Calculated properties

compound	symmetry	case	method	remark	result	measured
PbSc2B2O7	R32	-2% uniaxial strain along [0001]	GGA-PBE	-	energy relative to the unstrained cell 1.443 meV/atom; uniaxial stress, positive in tension -1.283 GPa	-
LiCuSn2	P-3m1, #164	-	GGA-PBE	-	volume 21.4 Å³/atom	-
In3GaNSb3	Pmm2, #25	-	PET-MAD-S 1.6 (machine-learned potential)	-	lowest optical phonon at the zone centre (negative if imaginary) -166.8 cm⁻¹	-
In2Al2BN5	R3m, #160	-	PET-MAD-S 1.6 (machine-learned potential)	-	volume 11.5 Å³/atom	-
GaAl2As3	P3m1, #156	-	PET-OMAD-S (machine-learned potential)	-	volume 22.9 Å³/atom	-
SnZnO2	P4mm, #99	-	HSE06@PBE	-	computed band gap 2.18 eV	-
HfZr2Nb2N5	I4mm	at 5 GPa	MS2	-	density of states within about 0.2 eV of the Fermi level 0.337 states/eV per atom	-
B2NP	P3m1, #156	-	GFN1-xTB (tight binding)	without LO-TO splitting	top optical phonon 938 cm-1	-
V2S3O10	C2/c	-	PBE+U	-	largest spin moment on one atom 1.910 μB	-
ordered WSe0.25Te1.75	Pm, #6	-	r2SCAN+rVV10	doubtful: it includes the strain energy of another functional's geometry	energy of formation -0.13 eV/atom	-
BaCaTi2O6	Amm2, #38	-	GGA-PBE	-	longest distance from Ba to its first shell of neighbours 2.945 Å	-
ordered Sn0.4Ge0.6Te	C2/m, #12	-	GGA-PBE	-	volume 29.6 Å³/atom	-
InScSTe2	-	sheet, -1% biaxial strain in its plane	PET-OMat-S (machine-learned potential)	-	energy relative to the unstrained cell 1.468 meV/atom; mean in-plane stress, positive in tension -0.824 N/m	-
InBSb2	P-4m2, #115	+3% uniaxial strain along [001]	PET-OMat-S (machine-learned potential)	-	energy relative to the unstrained cell 2.788 meV/atom; uniaxial stress, positive in tension 1.234 GPa	-
Au3AlGa2S3Se3	Cm	-	DFT-LDA	doubtful: it includes the strain energy of another functional's geometry	energy of formation -0.32 eV/atom	-
Bi2InGaO6	P-6m2, #187	-	SCAN	-	mean electron mass 0.39 m_e	-
BaSrNiWO6	F-43m, #216	+0.8% uniaxial strain along [001]	PET-OMat-S (machine-learned potential)	-	energy relative to the unstrained cell 0.410 meV/atom; uniaxial stress, positive in tension 1.197 GPa	-
ordered PbS0.5Se0.5	R-3m, #166	-	r2SCAN meta-GGA	-	volume 28.0 Å³/atom	-
NaCl	-	on the lattice of NaBr	HSE06+D3(BJ)	-	computed smallest direct gap 5.764 eV	unstrained NaCl (NaCl structure, Fm-3m): band gap 8.5 eV (approximate value)
MgCd2Zn2O5	R3m	-	GGA-PBE	-	energy of formation -1.46 eV/atom	-
KBe2BO3Cl2	R32, #155	-	SevenNet-l3i5 (machine-learned potential)	-	shear modulus (Hill average) 30.05 GPa; Young's modulus (Hill average) 74.49 GPa; elastic constant C11 156.9 GPa; elastic constant C12 42.31 GPa; elastic constant C13 17.37 GPa; elastic constant C33 45.35 GPa	-
Mn4N	Pm-3m, #221	-	BLYP	doubtful	energy of formation -0.15 eV/atom	formation enthalpy -30.3 kcal/mol (ε, 298.15 K, combustion calorimetry)
GeSi4	R3m	+0.75% biaxial strain in the (0001) plane	GGA-PBE	-	hole mass (harmonic mean over directions) 0.204 m_e	-
Al4Te2SeS	P3m1, #156	at 8 GPa	r2SCAN+D4	-	lowest optical phonon at the zone centre (negative if imaginary) 43.10 cm⁻¹	-
Cu	Fm-3m	-	EAM (force field)	-	bulk modulus 139 GPa	bulk modulus 138 GPa (293 K)
WTaC2	R-3m, #166	-	DFT-LDA	-	volume 10.5 Å³/atom	-
B4NPAs2	Pmm2, #25	-	PBE+D3(BJ)	doubtful: the k-mesh, or the interpolation on it, may be too coarse	lattice constant a 3.128 Å; lattice constant c 5.462 Å; shortest distance from P to its first shell of neighbours 1.766 Å; longest distance from P to its first shell of neighbours 1.781 Å	-
Al3As3N8	P-6, #174	at 15 GPa	DFT-LDA	-	volume 11.1 Å³/atom	-
Co3PdSi4	R3, #146	-1% biaxial strain in the (10-10) plane	GFN1-xTB (tight binding)	-	volume 12.2 Å³/atom	-
W2S3Se	-	sheet, +4% biaxial strain in its plane	DFT-LDA	-	mean electron mass 0.25 m_e	-
Mo3ReS8	Pmm2, #25	+2% biaxial strain in the (010) plane	GFN1-xTB (tight binding)	doubtful: it relaxed to a cell whose proportions differ from the given one's by over 8%	volume 18.3 Å³/atom	-
TiBiO3	R-3, #148	-	PBE+D3(BJ)	-	mean electron mass 0.49 m_e	-